According to DFT-r2SCAN, the (100) surface of ZrVP (Pnma) (ending in Zr over V) has an outward shift δz of outer Zr atoms with respect to mid-slab of -0.18 angstrom.

According to DFT-r2SCAN, the (021) surface of TiNbSn (Cmcm) (terminated by Sn over Nb) has an outward shift δz of outer Sn atoms with respect to mid-slab of -0.21 angstrom.

According to DFT-r2SCAN, the (100) surface of Sr$_{21}$In$_8$Pb$_7$ (Fm$\bar{3}$m) (terminated by Pb over 4 In) has an outward shift δz of outer Pb atoms with respect to mid-slab of -0.30 angstrom.

At the DFT-r2SCAN level, the (010) surface of Li$_7$Sn$_2$ (Cmmm) (terminated by Sn over Li) shows an outward shift δz of outer Sn atoms with respect to mid-slab of -0.14 angstrom.

At the r2SCAN+rVV10 level, the (11-20) surface of HgCdTeS (R3m) (ending in HgCdTeS over HgCdTeS) shows an outward shift δz of outer S atoms with respect to mid-slab of -0.23 angstrom, an outward shift δz of outer Cd atoms with respect to mid-slab of -0.80 angstrom, an outward shift δz of outer Hg atoms with respect to mid-slab of -0.31 angstrom and an outward shift δz of outer Te atoms with respect to mid-slab of 0.53 angstrom.

At the DFT-r2SCAN level, the (11-20) surface of SrGe7P12 (R-3) (ending in half a plane of SrGe over P) shows an outward shift δz of outer Sr atoms with respect to mid-slab of -0.75 angstrom and an outward shift δz of outer Ge atoms with respect to mid-slab of 0.01 angstrom.

According to DFT-r2SCAN, the (101) facet of CeRu2Si2 (I4/mmm, tetragonal) (top layer Si, then Ru) has an outward shift δz of outer Si atoms with respect to mid-slab of -0.05 angstrom.

According to r2SCAN+rVV10, the (101) surface of Ba4In2Te2S5 (P4/mbm) (ending in Ba over Te) has an outward shift δz of outer Ba atoms with respect to mid-slab of -0.39 angstrom.

At the DFT-r2SCAN level, the (311) surface of rock-salt ZnO (Fm$\bar{3}$m) (terminated by a half layer of O over Zn) shows an outward shift δz of outer O atoms with respect to mid-slab of -0.02 angstrom.

According to DFT-r2SCAN, the (01$\bar{1}$5) surface of rhombohedral Al$_4$C$_3$ (terminated by Al over Al and C) has an outward shift δz of outer Al atoms with respect to mid-slab of -0.40 angstrom.

At the DFT-r2SCAN level, the (001) surface of Zr$_2$Ti$_2$N$_3$ (C2/m) (terminated by Ti over N) shows an outward shift δz of outer Ti atoms with respect to mid-slab of -0.10 angstrom.

At the DFT-r2SCAN level, the (100) surface of tetragonal perovskite TiSnO3 (P4mm) (ending in half a plane of SnO over TiO2) shows an outward shift δz of outer Sn atoms with respect to mid-slab of -0.10 angstrom and an outward shift δz of outer O atoms with respect to mid-slab of -0.18 angstrom.

At the DFT-r2SCAN level, the (101) surface of MgGa$_2$SiN$_4$ (I$\bar{4}$2m) (terminated by a half layer of Mg over N) shows an outward shift δz of outer Mg atoms with respect to mid-slab of -0.31 angstrom.

According to DFT-r2SCAN, the (100) surface of MgIrPdSn (F$\bar{4}$3m) (terminated by a half layer of MgSn over IrPd) has an outward shift δz of outer Mg atoms with respect to mid-slab of -0.15 angstrom and an outward shift δz of outer Sn atoms with respect to mid-slab of -0.14 angstrom.

At the DFT-r2SCAN level, the (021) surface of Ca$_2$InN (Cmcm) (terminated by a half layer of Ca over N) shows an outward shift δz of outer Ca atoms with respect to mid-slab of -0.08 angstrom.

According to DFT-r2SCAN, the (0001) surface of LiMg$_4$Os$_2$H$_{13}$ (P6$_3$/mmc) (terminated by MgH$_3$ over Os) has an outward shift δz of outer Mg atoms with respect to mid-slab of -0.34 angstrom and an outward shift δz of outer H atoms with respect to mid-slab of 0.09 angstrom.

According to DFT-r2SCAN, the (001) surface of BaAu (Pnma) (terminated by BaAu over BaAu) has an outward shift δz of outer Ba atoms with respect to mid-slab of 0.00 angstrom and an outward shift δz of outer Au atoms with respect to mid-slab of -0.28 angstrom.

According to DFT-r2SCAN, the (001) surface of BaMgSi (Pnma) (terminated by Ba over Si) (remark: The ionisation energy lies outside the usual range, so it may be wrong) has an outward shift δz of outer Ba atoms with respect to mid-slab of -0.20 angstrom.

According to DFT-r2SCAN, the (10$\bar{1}$0) surface of ThCoSn (P$\bar{6}$2m) (terminated by a half layer of ThCoSn over Sn) has an outward shift δz of outer Co atoms with respect to mid-slab of -0.52 angstrom, an outward shift δz of outer Th atoms with respect to mid-slab of -0.23 angstrom and an outward shift δz of outer Sn atoms with respect to mid-slab of 0.12 angstrom.

According to DFT-r2SCAN, the (001) surface of Li$_2$AlO(BO$_3$) (P2$_1$/c) (terminated by O over B) has an outward shift δz of outer O atoms with respect to mid-slab of -0.42 angstrom.

According to DFT-r2SCAN, the (110) surface of ScAg$_4$ (I4/m) (terminated by Ag over Ag and Sc) has an outward shift δz of outer Ag atoms with respect to mid-slab of -0.06 angstrom.

At the DFT-r2SCAN level, the (10$\bar{1}$0) surface of ZnMoN$_2$ (P6$_3$mc) (terminated by ZnMoN$_2$ over ZnMoN$_2$) shows an outward shift δz of outer Zn atoms with respect to mid-slab of 0.62 angstrom and an outward shift δz of outer Mo atoms with respect to mid-slab of -0.11 angstrom.

According to DFT-r2SCAN, the (110) surface of CsCl-type PrCd (terminated by PrCd over PrCd) has an outward shift δz of outer Pr atoms with respect to mid-slab of 0.04 angstrom and an outward shift δz of outer Cd atoms with respect to mid-slab of -0.15 angstrom.

According to DFT-r2SCAN, the (001) surface of AgAs$_3$O$_8$ (C2/m) (terminated by a half layer of Ag over O) has an outward shift δz of outer Ag atoms with respect to mid-slab of -0.28 angstrom.

At the r2SCAN+U level, the (310) surface of magnesioferrite (MgFe$_2$O$_4$) (terminated by a half layer of FeO$_2$ over O) shows an outward shift δz of outer O atoms with respect to mid-slab of 0.00 angstrom and an outward shift δz of outer Fe atoms with respect to mid-slab of -0.28 angstrom.

According to DFT-r2SCAN, the (001) surface of Al$_2$SiO (I$\bar{4}$2d) (terminated by a half layer of Al over SiO) has an outward shift δz of outer Al atoms with respect to mid-slab of -0.97 angstrom.

At the r2SCAN+U level, the (101) surface of K$_2$FeP$_2$O$_7$ (P$\bar{4}$2$_1$m) (terminated by a half layer of O over K, a half layer of O and PO) shows an outward shift δz of outer O atoms with respect to mid-slab of -0.14 angstrom.

At the r2SCAN+rVV10 level, the (110) surface of C$_4$H$_6$DyFO$_6$ (C2/m) (terminated by O over DyHO) shows an outward shift δz of outer O atoms with respect to mid-slab of -0.34 angstrom.

At the DFT-r2SCAN level, the (10$\bar{1}$1) surface of Pr$_5$Sn$_3$ (P6$_3$/mcm) (terminated by Sn over a half layer of Pr and Pr) shows an outward shift δz of outer Sn atoms with respect to mid-slab of -0.71 angstrom.

According to DFT-r2SCAN, the (001) surface of PX-phase PbTiO$_3$ (terminated by a half layer of PbTiO$_3$ over PbTiO$_3$) has an outward shift δz of outer Pb atoms with respect to mid-slab of -0.16 angstrom and an outward shift δz of outer Ti atoms with respect to mid-slab of -0.14 angstrom.

According to DFT-r2SCAN, the (100) surface of ZrRh (Pnma) (terminated by Rh over Zr) has an outward shift δz of outer Rh atoms with respect to mid-slab of -0.28 angstrom.

According to DFT-r2SCAN, the (001) surface of K$_6$Ti$_2$O$_7$ (P2$_1$/c) (terminated by O over K and TiO) has an outward shift δz of outer O atoms with respect to mid-slab of -0.09 angstrom.